DFT results

SrZn3Sb3 (P63/m) / r2SCAN+rVV10 / electronic density of states N(EF) with SO coupling 0.36 per eV per atom
Li5Br4Cl (P3m1) / r2SCAN + spin-orbit coupling / SOC-induced valence-band spin splitting 0.00 meV / spin splitting of the conduction band 0.00 meV